{"formula": "monoclinic hafnium oxide", "case": "Cr_Hf defect, charge +1, spin 1/2, about C1 symmetry, nucleus: O with 1 Cr at 1.83 Å and 2 Hf at 2.10 to 2.12 Å, 1.83 Å from the atom with the most spin", "xc": "DD-PBE0 on HSE06 geometries", "isotropic ¹⁷O hyperfine constant A_iso [MHz]": 4.16, "¹⁷O axial hyperfine parameter b with A∥ = a + 2b [MHz]": -6.14, "CQ(¹⁷O) [MHz]": -4.07, "Voronoi spin population of the atom [electrons]": -0.019}
{"formula": "α-quartz silica", "case": "V_Si–Hᵢ, charge +1, spin 1, about C1 symmetry, nucleus: O with 1 O at 1.21 Å, part of the defect, 1.21 Å from the atom with the most spin", "xc": "DD-PBE0 on HSE06 geometries", "isotropic ¹⁷O hyperfine constant A_iso [MHz]": -50.9, "¹⁷O axial hyperfine parameter b with A∥ = a + 2b [MHz]": 46.0, "CQ(¹⁷O) [MHz]": -8.73, "Voronoi spin population of the atom [electrons]": 0.960}